According to r2SCAN+U, copper dichromate [C2/c] has a largest atom-resolved magnetic moment of 0.64 μB, a μ_0M of 0.08 T and an energy of the lowest non-ferromagnetic order relative to the ferromagnetic state of 3 meV per magnetic atom.

At the DFT-r2SCAN level, the hydrogen interstitial in CaNi4Ge2 [P4_2/mnm] shows a binding energy E_b of one inserted H atom of 0.07 eV, a ΔV on adding one H atom of 3.9 Å³ and a M_tot(host cell + one H atom) − M_tot(host cell) of 0.00 μB.

At the HSE06, with the vacuum from r2SCAN+rVV10 level, the (100) surface plane of Zn2GeSe4 [I-4] shows an ionisation energy (IE) of the most stable crystal face calculated with HSE06 of 7.11 eV and an electron affinity (EA) from the HSE06 hybrid functional of 5.06 eV.

At the DFT-PBEsol level, AcCuSi [P6_3/mmc] shows a theoretical density of 7.85 g/cc and a N(E_F) of 0.43 per eV per atom.

According to VASP (PBE, k-mesh), OV⁰ in 3C-SiC with back C at (−1, −1, 0)% strain has a no-phonon line energy of 1.079 eV, a Huang-Rhys factor S of 1.95 and a radiative lifetime of 70.3 ns.

At the r2SCAN+rVV10 level, Cs2NaErCl6 [Fm-3m] (remark: 4f moments left out) shows a magnetization M of 0.00 μB/atom.

At the a learned potential, on a structure that the potential relaxed and DFT didn't level, CsZr2NbN4 [P6_3/mmc] shows a volume of the MLFF-optimized structure without DFT optimization of 13.87 Å3/atom, a MLIP formation energy (MLIP-relaxed structure, no DFT relaxation) of -1.281 eV atom⁻¹ and an energy relative to competing phases from a machine-learning potential, on a geometry optimized with the potential but not with DFT of 81 meV per atom.

According to r2SCAN+rVV10, Tl2CaF4 [I4/mmm] has a calculated direct band gap of 4.07 eV.